DFT results

compound; space group; system; method; remark; result
monoclinic HfO2; P2_1/c, #14; Cu-on-Hf substitution, total magnetic moment 1 μB for q = -2 and 0 μB for q = -3; r²SCAN; such values missed their lab check; "relaxation energy (charge -2, from the geometry of charge -3) 1.05 eV; Huang Rhys factor (charge -2, from the geometry of charge -3) 26; effective phonon energy (charge -2, along the -2/-3 configuration coordinate) 33 meV; relaxation energy (charge -3, from the geometry of charge -2) 0.94 eV; Huang Rhys factor (charge -3, from the geometry of charge -2) 26; effective phonon energy (charge -3, along the -2/-3 configuration coordinate) 29 meV"
Si; -; substitutional Sb paired with N in an interstitial position, total magnetic moment 1 μB for q = +1 and 0 μB for q = 0; DD-r²SCAN; such values missed their lab check; "relaxation energy (charge +1, from the geometry of charge 0) 0.37 eV; Huang Rhys factor (charge +1, from the geometry of charge 0) 32; effective phonon energy (charge +1, along the +1/0 configuration coordinate) 12 meV; relaxation energy (charge 0, from the geometry of charge +1) 0.49 eV; Huang Rhys factor (charge 0, from the geometry of charge +1) 21; effective phonon energy (charge 0, along the +1/0 configuration coordinate) 24 meV"
β-Si3N4; P63/m; Sb on Si's site, net spin 0 μB at charge +1 and 1 μB at charge 0; HISS; "one charge is never the lowest (negative U); such values missed their lab check"; "relaxation energy (charge +1, from the geometry of charge 0) 1.43 eV; Huang Rhys factor (charge +1, from the geometry of charge 0) 31; effective phonon energy (charge +1, along the +1/0 configuration coordinate) 41 meV; relaxation energy (charge 0, from the geometry of charge +1) 1.34 eV; Huang Rhys factor (charge 0, from the geometry of charge +1) 29; effective phonon energy (charge 0, along the +1/0 configuration coordinate) 42 meV"
alpha-quartz SiO2; P3_221, #154; O vacancy paired with a Si vacancy, μ_tot(q = +2) = 0 μB, μ_tot(q = +1) = 1 μB, q = +1 in a metastable atomic configuration; r²SCAN; "one charge is never the lowest (negative U); an unsure charge correction; such values missed their lab check"; "relaxation energy (charge +2, from the geometry of charge +1) 1.85 eV; Huang Rhys factor (charge +2, from the geometry of charge +1) 50; effective phonon energy (charge +2, along the +2/+1 configuration coordinate) 32 meV; relaxation energy (charge +1, from the geometry of charge +2) 2.54 eV; Huang Rhys factor (charge +1, from the geometry of charge +2) 50; effective phonon energy (charge +1, along the +2/+1 configuration coordinate) 47 meV"